Computed values

Pt8In2As (P4/mmm)
functional: r2SCAN
interband ε2 (0.5 eV): 37
interband ε2 (0.75 eV): 27
interband ε2 (1 eV): 35
interband ε2 (1.25 eV): 39
interband ε2 (1.5 eV): 54
interband ε2 (2 eV): 34

ScHfPdAu (F-43m, #216)
functional: r2SCAN
interband ε2 (3 eV): 4.5
interband ε2 (5 eV): 11

Y₈Sn₃SbTe₄ (R-3m, #166)
functional: r2SCAN+rVV10
interband ε2 (3 eV): 9.0
interband ε2 (5 eV): 8.6

CaPt₆B₄ (P-3m1, #164)
functional: r2SCAN
interband ε2 (0.5 eV): 34
interband ε2 (0.75 eV): 16
interband ε2 (1 eV): 14
interband ε2 (1.25 eV): 14
interband ε2 (1.5 eV): 18
interband ε2 (2 eV): 14

UPuNiPt (F-43m)
functional: r2SCAN
interband ε2 (0.5 eV): 64
interband ε2 (0.75 eV): 61
interband ε2 (1 eV): 45
interband ε2 (1.25 eV): 50
interband ε2 (1.5 eV): 42
interband ε2 (2 eV): 33

ZrPd₆Al (P4/mmm, #123)
functional: r2SCAN
interband ε2 (3 eV): 14
interband ε2 (5 eV): 7.6

ScAu₆Zn₅ (Cmmm, #65)
functional: r2SCAN
interband ε2 (3 eV): 7.8
interband ε2 (5 eV): 4.8

Ca3Ni6Sb4As2 (Immm)
functional: r2SCAN
interband ε2 (0.5 eV): 47
interband ε2 (0.75 eV): 30
interband ε2 (1 eV): 18
interband ε2 (1.25 eV): 17
interband ε2 (1.5 eV): 18
interband ε2 (2 eV): 14

Pd₈Zn₂Bi (C2/m, #12)
functional: r2SCAN
interband ε2 (3 eV): 11
interband ε2 (5 eV): 6.0

Ni₂NbSn (Fm-3m, #225)
functional: r2SCAN
interband ε2 (3 eV): 33
interband ε2 (5 eV): 11

Mg5Ag5Zn2 (R-3m)
functional: r2SCAN
interband ε2 (3 eV): 8.7
interband ε2 (5 eV): 2.1

Ba₂Pd₅Au₅ (Pmmm, #47)
functional: r2SCAN
interband ε2 (3 eV): 11
interband ε2 (5 eV): 5.4

Ca₄Rh₇Sn₆ (Im-3m, #229)
functional: r2SCAN
interband ε2 (3 eV): 10
interband ε2 (5 eV): 5.9

Ta₁₄WMo (P4/mmm, #123)
functional: r2SCAN
interband ε2 (0.5 eV): 37
interband ε2 (0.75 eV): 14
interband ε2 (1 eV): 8.0
interband ε2 (1.25 eV): 7.2
interband ε2 (1.5 eV): 7.8
interband ε2 (2 eV): 9.8

Mg₅Rh₆P (Immm, #71)
functional: r2SCAN
interband ε2 (3 eV): 11
interband ε2 (5 eV): 7.1

Ba₂PdAl₄Si₃ (P-4m2, #115)
functional: r2SCAN
interband ε2 (0.5 eV): 74
interband ε2 (0.75 eV): 35
interband ε2 (1 eV): 32
interband ε2 (1.25 eV): 32
interband ε2 (1.5 eV): 22
interband ε2 (2 eV): 16

Ba2Au3InGa4 (P-4m2)
functional: r2SCAN
interband ε2 (3 eV): 10
interband ε2 (5 eV): 5.8

CaY₂Zn₉ (R-3m, #166)
functional: r2SCAN
interband ε2 (3 eV): 15
interband ε2 (5 eV): 6.7

ErZn₃ (Pnma, #62)
functional: r2SCAN
interband ε2 (0.5 eV): 65
interband ε2 (0.75 eV): 40
interband ε2 (1 eV): 40
interband ε2 (1.25 eV): 31
interband ε2 (1.5 eV): 31
interband ε2 (2 eV): 20

Zn₇Ga₁₂Al (R-3, #148)
functional: r2SCAN
interband ε2 (3 eV): 9.1
interband ε2 (5 eV): 2.1

ThCuPO (P4/nmm, #129)
functional: r2SCAN
interband ε2 (3 eV): 18
interband ε2 (5 eV): 5.8

BaSr2MgO (P4/mmm)
functional: r2SCAN+rVV10
interband ε2 (0.5 eV): 37
interband ε2 (0.75 eV): 23
interband ε2 (1 eV): 14
interband ε2 (1.25 eV): 11
interband ε2 (1.5 eV): 9.2
interband ε2 (2 eV): 6.5

1T-TaS₂ (P-3m1, #164)
functional: r2SCAN+rVV10
interband ε2 (0.5 eV): 0.18
interband ε2 (0.75 eV): 1.1
interband ε2 (1 eV): 3.7
interband ε2 (1.25 eV): 9.7
interband ε2 (1.5 eV): 9.4
interband ε2 (2 eV): 7.4

ScZrRuPd (F-43m, #216)
functional: r2SCAN
interband ε2 (3 eV): 11
interband ε2 (5 eV): 13